compound, case, functional, remark, result
bare Al(111), "etch step HCl(g) → Cl (on 1 Al) + H (on 3 Al) (HCl breaking its H-Cl bond), 1.10 nm² cell", RPBE//r2SCAN+rVV10, not checked against measurements, "pre-reaction adsorption energy, negative for a bound state 0.00 eV; reaction energy from the separated reactants to the product -0.67 eV"
splitting of CH3OH* into CH3* and OH* on the NbSi2(10-12) surface with silicon as the outermost layer, -, rev-vdW-DF2, "this method missed its lab check; a structure isn't fully relaxed; a lower path, on which other bonds change too, may exist", energy barrier for the surface reaction from the adsorbed initial state 0.91 eV; ETS − E(gas-phase reactant) 0.30 eV